At the DFT (r2SCAN) level, full-Heusler TiFe2Ge (Fm-3m) (300 K) shows a lattice thermal conductivity (k_L) of 45 W m-1 K-1, a κ_L (isotopically pure) of 58 W m-1 K-1, a lattice thermal conductivity including grain-boundary scattering (100 nm grains) of 29 W m-1 K-1, a lattice thermal diffusivity of 14 mm²/s, a constant-volume volumetric heat capacity ρc_v of 3.10 MJ/(m³ K) and a mode-heat-capacity-weighted average anharmonic linewidth as a percentage of frequency of 0.17. According to DFT (r2SCAN), AgScCr2O8 (I-4m2) has a phonon frequency ω of the mode with the highest Raman intensity of 911 cm⁻¹, a percent area of the most intense Raman band of 29, a Raman scattering efficiency of the most intense mode of 3900 ×10⁻⁹ per cm per sr, a Raman efficiency (total) of 14000 ×10⁻⁹ per cm per sr and an average electronic contribution to the dielectric constant of 5.78. According to DFT (r2SCAN), Ca2OsO6 (P42/mnm) has an average Ca vibrational frequency ω_av of 218 cm⁻¹, an average Os vibrational frequency ω_av of 204 cm⁻¹ and an average O vibrational frequency ω_av of 436 cm⁻¹. According to DFT (r2SCAN), tetragonal Mn2B (I4/mcm) (remark: has imaginary modes; without LO-TO splitting) has a highest Γ-point phonon frequency of 620 cm⁻¹.